Simulation summary

Ba-Sr-In compound Ba₂Sr₃In₄ (P3̄m1)
functional: DFT (r2SCAN)
real permittivity ε′ at 633 nm: -6.1
ε″(633 nm): 12

Sr-Zn-Al compound SrZn₃Al₄ (P4/mmm)
functional: DFT (r2SCAN)
ε_2 at 0.5 eV excluding the intraband (Drude) term: 39
ε_2 at 0.75 eV excluding the intraband (Drude) term: 32
ε_2 at 1 eV excluding the intraband (Drude) term: 36
ε_2 at 1.25 eV excluding the intraband (Drude) term: 22
ε_2 at 1.5 eV excluding the intraband (Drude) term: 16
ε_2 at 2 eV excluding the intraband (Drude) term: 29

As2TeSe6 (C2/m)
functional: r2SCAN+rVV10
Se 4p electron count per atom (filled states): 4.3
centre of gravity of the occupied Se 4p states with respect to the Fermi energy: -2.68 eV

Cs₂LiVI₆ (cesium lithium vanadium iodide) (C2/m)
functional: r2SCAN+U+rVV10
distance between the nearest vanadium and iodine atoms: 2.79 Å
distance between the nearest lithium and iodine atoms: 2.91 Å
distance between the nearest cesium and iodine atoms: 4.02 Å

Hf2Al3 (P4/m)
functional: DFT (r2SCAN)
bulk modulus B_0: 114 GPa

Ca3Ag2Zn (Cmmm)
functional: DFT (r2SCAN)
mean atoms-in-molecules (AIM) basin volume for Ca: 15.2 Å3
mean atoms-in-molecules (AIM) basin volume for Ag: 35.0 Å3
mean atoms-in-molecules (AIM) basin volume for Zn: 33.1 Å3

Pd2Ga (P63/mmc)
functional: DFT (r2SCAN)
distance between the nearest palladium and gallium atoms: 2.48 Å
shortest Pd–Pd distance: 2.76 Å

FrFeVF₆ (francium iron vanadium fluoride) (Imma)
functional: hybrid DFT (HSE06)
calculated smallest direct gap: 2.36 eV
calculated band gap including spin-orbit coupling: 2.36 eV

YPtP (yttrium platinum phosphide) (P6₃/mmc)
functional: DFT (r2SCAN)
reflectance dip wavelength: 390 nm
dip reflectance: 32 %

Y₂Sc₂Sn₂C (yttrium scandium tin carbide) (I4/mmm)
functional: DFT (r2SCAN)
mean atoms-in-molecules (AIM) basin volume for Y: 17.5 Å3
mean atoms-in-molecules (AIM) basin volume for Sc: 11.2 Å3
mean atoms-in-molecules (AIM) basin volume for Sn: 43.2 Å3
mean atoms-in-molecules (AIM) basin volume for C: 17.5 Å3

CaYCuS₃ (calcium yttrium copper sulfide) (Pnma)
functional: hybrid DFT (HSE06)
calculated band gap: 2.24 eV

CaMgPuO6 (P-31c)
functional: DFT (r2SCAN)
calculated SOC-corrected minimum direct gap: 0.27 eV

La2AuGa (Amm2)
functional: DFT (r2SCAN)
μ_0M: 0.013 T
spin polarization ratio at the Fermi level: 8 %

Sr₅SnSi₂ (strontium tin silicide) (I4/mcm)
functional: DFT (r2SCAN)
C11: 64.3 GPa
C12: 20.3 GPa
C13: 20.2 GPa
C33: 51.3 GPa
C44: 26.9 GPa
C66: 34.2 GPa

AlMoO₄ (aluminum molybdenum oxide) (Cmmm)
functional: r2SCAN+U
electron density-of-states effective mass: 4.8 m0
effective density of states in the conduction band at 300 K: 2.6e+20 cm⁻³
energy offset of the next same-spin conduction band: 0.35 eV
hole effective mass m_p*: 2.3 m0
hole density-of-states effective mass: 4.8 m0
effective density of states in the valence band at 300 K: 2.6e+20 cm⁻³

CsAuS2 (P4/mbm)
functional: r2SCAN+rVV10
electron density-of-states effective mass: 2.2 m0
effective density of states in the conduction band at 300 K: 8.4e+19 cm⁻³
energy of the next conduction band above the lowest one: 0.00 eV
hole effective mass m_p*: 1.2 m0
hole density-of-states effective mass: 2.1 m0
effective density of states in the valence band at 300 K: 7.4e+19 cm⁻³

HoOs₂Si₂ (holmium osmium silicide) (I4/mmm)
functional: DFT (r2SCAN)
bandwidth of hyperbolic dispersion: 0.00 eV
mean ε2 over 800–2500 nm (interband only, no Drude term): 25

Rb₂Tl₂RhO₆ (rubidium thallium rhodium oxide) (C2/m)
functional: DFT (r2SCAN)
magnetic moment per atom: 0.09 μB per atom

Sc6Mg5Sn (Cmmm), 119Sn Mössbauer spectrum
functional: DFT (r2SCAN)
Sn Mössbauer isomer shift with respect to CaSnO₃ or SnO₂: 1.76 mm/s
Sn quadrupole splitting: -0.11 mm/s
zz component of the Sn electric-field-gradient tensor in its principal axis system: 1.32 ×10²¹ V/m²
η of the EFG at Sn: 0.26

Cs₄ZnO₃ (cesium zinc oxide) (P2₁/c)
functional: r2SCAN+rVV10
electron density-of-states effective mass: 0.40 m0
effective density of states in the conduction band at 300 K: 6.3e+18 cm⁻³
energy of the next conduction band above the lowest one: 0.34 eV
hole effective mass m_p*: 17 m0
hole density-of-states effective mass: 15 m0
effective density of states in the valence band at 300 K: 1.4e+21 cm⁻³

Ta5Ge3B (P63/mcm)
functional: DFT (r2SCAN)
resistivity–mean free path product along the worst axis: 19.1 ×10⁻¹⁶ Ω m²

ScZrCSe (P-3m1)
functional: DFT (r2SCAN)
CIELAB lightness L*: 67
a* value: 1
b* coordinate in CIELAB colour space: 1
CIELAB chroma C*: 1

Cr-Mn-Al compound Cr₄Mn₅Al (P4/mmm)
functional: DFT (r2SCAN)
ħω_p: 3.94 eV
root mean square (RMS) electron velocity on the Fermi surface: 3.70 ×10⁵ m/s
interconnect figure of merit ρλ: 13.3 ×10⁻¹⁶ Ω m²
ω_p,min: 2.59 eV
maximum plasma frequency: 4.46 eV
resistivity × MFP along the best axis: 10.5 ×10⁻¹⁶ Ω m²

Mg₂CuGe (magnesium copper germanide) (P2₁/m)
functional: DFT (r2SCAN)
volume-normalized absorption cross section of a small nanosphere in water (400–700 nm): 12 μm²/μm³
volume-normalized absorption cross section of a small nanosphere in water (700–1350 nm): 5.7 μm²/μm³

Ta-Ni-Sn compound TaNi₁₂Sn₃ (P4/mmm)
functional: DFT (r2SCAN)
CIELAB lightness L*: 81
a* value: 3
b* coordinate in CIELAB colour space: 7
CIELAB chroma C*: 7

TlPbI2Cl (Cmcm)
functional: r2SCAN+rVV10
zz component of the Tl electric-field-gradient tensor in its principal axis system: -4.24 ×10²¹ V/m²
η of the EFG at Tl: 0.24
zz component of the Pb electric-field-gradient tensor in its principal axis system: 15.2 ×10²¹ V/m²
η of the EFG at Pb: 0.11
zz component of the I electric-field-gradient tensor in its principal axis system: -17.8 ×10²¹ V/m²
η of the EFG at I: 0.02

RbH₃Te (Pnnm)
functional: DFT (r2SCAN)
Te 5p electron count per atom (filled states): 4.8
centroid of the occupied Te 5p PDOS (E_VBM = 0): -1.48 eV

Li2Sn2S3 (C2/m)
functional: DFT (r2SCAN)
Sn 5s electron count per atom (filled states): 1.8
centroid of the occupied Sn 5s PDOS (E_VBM = 0): -5.95 eV
Sn 5p electron count per atom (filled states): 1.7
S 3p electron count per atom (filled states): 4.9
centroid of the occupied S 3p PDOS (E_VBM = 0): -3.17 eV

hafnium titanate (HfTiO₄) (P1̄)
functional: DFT (r2SCAN)
abs(C_Q) for Ti: 29.3 MHz
max. NQR freq. (Ti): 6.20 MHz

Ag-Au-Al compound AgAu₅Al (P4/mmm)
functional: DFT (r2SCAN)
remark: metallic, and in good metals electrons carry most of the heat
electronic thermal conductivity κ_e at 300 K estimated using the Wiedemann-Franz law: 97 W/m-K
Pugh ratio (K/G): 5.57
P-wave velocity V_P: 3.28 km/s
sound velocity v_T (shear mode): 1.25 km/s
average sound velocity: 1.42 km/s
θ_Debye: 161 K
κ_L,min: 0.47 W/m-K

TiMoTe₃F (P3m1)
functional: r2SCAN+rVV10
magnetic moment per atom: 0.17 μB per atom

Cu₄CoGe₂S₇ (C2)
functional: DFT (r2SCAN)
largest sphere-integrated spin magnetisation: 2.23 μB